First-principles data

beta-Ga2O3 in C2/m, In on Ga's site next to Mg on Ga's site, charge 0, spin 1/2, on the Ga site with 6 O at a mean 2.00 Å and the Ga site with 6 O at a mean 2.00 Å, about C1 symmetry, nucleus: O with 3 Ga at 1.85 to 1.93 Å, 2.75 Å from the atom with the most spin by DD-PBE0 on HSE06 geometries => isotropic ¹⁷O hyperfine coupling a -5.57 MHz, axial ¹⁷O hyperfine coupling b (A∥ = a + 2b) -5.73 MHz, quadrupole coupling eQVzz/h of ¹⁷O 6.59 MHz, net spin on the atom (in its Voronoi cell) 0.030 electrons
aqueous SiF3-OSi(OH)3 + HF2⁻ reaction (Si–O cleavage, SiO2 cluster model), 1 extra explicit H2O, 1 M etchant, associative mechanism by r2SCAN-D4/SMD//B3LYP-D4 (remark: this method missed its lab check; with so few waters the separated reactants lie too high, so the etchant seems too reactive) => Gibbs energy of the reactant complex relative to the separated reactants (25 °C) -6.6 kJ/mol, Gibbs energy of the first transition state relative to the separated reactants (Si-F forms, 25 °C) -1.8 kJ/mol, Gibbs energy of the first intermediate relative to the separated reactants (adduct, 25 °C) -33.9 kJ/mol, Gibbs energy of the second transition state relative to the separated reactants (Si-F forms and H transfer, 25 °C) -4.5 kJ/mol, Gibbs energy of the second intermediate relative to the separated reactants (adduct, 25 °C) -16.8 kJ/mol, Gibbs energy of the third transition state relative to the separated reactants (H transfer, 25 °C) 0.1 kJ/mol